Computed values

clean Si(001)-2×1 with one Sn atom at the nearest top-layer site of the same type, not bonded to the site, reaction BH3(g) → BH2* + H* (dissociative adsorption) at the two atoms of one dimer (bare Si and bare Si), A = 2.36 nm² per surface cell / r2SCAN+rVV10 / length of the new B-Si bond in the product 1.94 Å / length of the new H-Si bond in the product 1.50 Å